La$_{3}$Ca$_{3}$AsP$_{2}$S$_{3}$ [Cm, monoclinic] | DFT-HSE06 | frequency of the highest optical mode at Γ in the computed cell: 266.8 cm^-1 | ΔH$_{mix}$ relative to CaLaAsS (R3m) and CaLaPS (R3m): 1.030 meV atom⁻¹
barium magnesium nitride BaMgN$_{4}$ [C2, monoclinic] | PET-OMat-S (machine-learned potential) | frequency of the highest optical mode at Γ in the computed cell: 1547 cm^-1
lutetium tin oxide LuSnO$_{2}$ [C2/m, monoclinic] | SevenNet-l3i5 (machine-learned potential) | frequency of the highest optical mode at Γ in the computed cell: 515.6 cm^-1
strontium titanium nitride SrTiN$_{2}$ [I$\bar{4}$2d, tetragonal] | DFT-PBEsol | frequency of the highest optical mode at Γ in the computed cell: 818.4 cm^-1
Ca$_{2}$LiPSe [P4/mmm, tetragonal] | DFT-r2SCAN | frequency of the highest optical mode at Γ in the computed cell: 712.3 cm^-1
Ga$_{3}$NSb$_{2}$ [Cm, monoclinic] | PET-OMAD-S (machine-learned potential) | frequency of the highest optical mode at Γ in the computed cell: 578.1 cm^-1
Zn$_{3}$CdTeSe$_{3}$ [Pm, monoclinic] | DFT-r2SCAN | frequency of the highest optical mode at Γ in the computed cell: 214.0 cm^-1 | ΔH$_{mix}$ relative to CdZn$_{3}$Se$_{4}$ (Pmm2) and CdZn$_{3}$Te$_{4}$ (Pmm2): 16.07 meV atom⁻¹
CdBiAs [P3m1] | MACE-MPA-0 (machine-learned potential) | frequency of the highest optical mode at Γ in the computed cell: 122.9 cm^-1
Ba$_{2}$AsI [R$\bar{3}$m, rhombohedral] | DFT-HSE06 | frequency of the highest optical mode at Γ in the computed cell: 136.7 cm^-1
scandium aluminum nitride ScAlN$_{2}$ [Cmmm, orthorhombic] | DFT-HSE06 | frequency of the highest optical mode at Γ in the computed cell: 799.8 cm^-1
Hg$_{2}$Mg$_{4}$Te$_{3}$S$_{3}$ [P1, triclinic] | DFT-HSE06 | frequency of the highest optical mode at Γ in the computed cell: 351.5 cm^-1 | ΔH$_{mix}$ relative to Mg$_{2}$HgTe$_{3}$ (Cc) and Mg$_{2}$HgS$_{3}$ (Cc): 48.31 meV atom⁻¹
B2NAs [Pmn21] | MACE-MPA-0 (machine-learned potential) (remark: doubtful: it relaxed to a cell whose proportions differ from the given one's by over 8%) | frequency of the highest optical mode at Γ in the computed cell: 819.1 cm^-1